First-principles data

PbSiO4 (Pmn21), (100) surface, 6.0 Å film / DFT (LDA) / average nearest-neighbor distance ⟨dNN⟩: 1.791 Å / vertical distance between the film's topmost and bottommost nuclei: 6.071 Å / closest atom–atom distance: 1.633 Å
germanium monoxide (P4/nmm), 2D sheet, 2-layer stack / r²SCAN+rVV10 / average nearest-neighbor distance ⟨dNN⟩: 2.056 Å / thickness between the outermost atoms: 6.451 Å / avg. interlayer spacing: 4.355 Å
ZB gallium arsenide(110), 18.3 Å thick film / DFT-PBE / average nearest-neighbor distance ⟨dNN⟩: 2.487 Å / vertical distance between the film's topmost and bottommost nuclei: 16.80 Å / closest atom–atom distance: 2.465 Å
TeSe(110) (P4/mmm), 8.6 Å thick film / DFT-PBEsol / average nearest-neighbor distance ⟨dNN⟩: 2.780 Å / vertical distance between the film's topmost and bottommost nuclei: 5.599 Å / closest atom–atom distance: 2.760 Å
FeB-type titanium monosilicide(100), 12.9 Å thick film / DFT-PBEsol / average nearest-neighbor distance ⟨dNN⟩: 2.447 Å / vertical distance between the film's topmost and bottommost nuclei: 11.29 Å / closest atom–atom distance: 2.364 Å
Bi3Sb3Se5S4, 2D sheet / DFT-PBE / average nearest-neighbor distance ⟨dNN⟩: 2.756 Å / thickness between the outermost atoms: 6.919 Å / a-axis lattice constant: 7.030 Å / cell length b: 7.036 Å / mean interatomic distance between sulfur and its 3 nearest neighbouring atoms: 2.828 Å / mean interatomic distance between selenium and its 3 nearest neighbouring atoms: 2.878 Å
layered hexagonal aluminum nitride(10-10) (P6_3/mmc), 8.6 Å thick film / DFT-r2SCAN / average nearest-neighbor distance ⟨dNN⟩: 1.878 Å / vertical distance between the film's topmost and bottommost nuclei: 6.704 Å / closest atom–atom distance: 1.856 Å
W2Se3S (Cm), sheet, 2 layers / PBE+D3(BJ) / average nearest-neighbor distance ⟨dNN⟩: 2.471 Å / thickness between the outermost atoms: 9.820 Å / avg. interlayer spacing: 6.365 Å
Sn2Si2Ge3C(010) (Cm), 5.8 Å thick film / DFT-PBE / average nearest-neighbor distance ⟨dNN⟩: 2.238 Å / vertical distance between the film's topmost and bottommost nuclei: 4.887 Å / closest atom–atom distance: 1.835 Å
CaLaCu4Ge4(010) (C2/m), 4.2 Å thick film / DFT-PBE / average nearest-neighbor distance ⟨dNN⟩: 2.544 Å / vertical distance between the film's topmost and bottommost nuclei: 2.454 Å / closest atom–atom distance: 2.427 Å
Sn4PbS3Te2(11-20) (R3m), 8.6 Å thick film / DFT-PBE / average nearest-neighbor distance ⟨dNN⟩: 2.767 Å / vertical distance between the film's topmost and bottommost nuclei: 7.001 Å / closest atom–atom distance: 2.624 Å
Te, (0001) film, about 12 Å thick, with S for the outermost Te / DFT-PBEsol / average nearest-neighbor distance ⟨dNN⟩: 2.867 Å / thickness between the outermost atoms: 8.662 Å / substituent–host nearest-neighbor distance in the film: 2.775 Å